DFT results

## zinc-blende GaAs (space group F-43m), Pt on Ga's site, charge -2, spin 1/2, about Cs symmetry, nucleus: As with 4 Ga at 2.45 to 2.48 Å, 6.26 Å from the atom with the most spin, mean of 2 alike
PBEsol on HSE06 geometries results
remark: the isotropic part lacks core polarization; in a test radical the isotropic part was over 25% off the all-electron value
⁷⁵As isotropic hyperfine coupling constant a_iso: 48.7 MHz
⁷⁵As anisotropic hyperfine constant b (A∥ = a + 2b): 9.86 MHz